First-principles data

compound & symmetry & theory & magnetic moment per atom [Bohr magnetons per atom] \\
\hline
VAsO4 & P21/c & DFT-r2SCAN & 0.3 \\
CuCdPtO4 & Imma & r2SCAN+U & 0.0 \\